We ran GGA-PBEsol on CsRbSnI6 in F-43m (remark: doubtful: the cell and its end members may not have kept one structure) and found that its enthalpy of mixing ΔH_mix from the Fm-3m end members Cs2SnI6 and Rb2SnI6 is 0.215 meV per atom.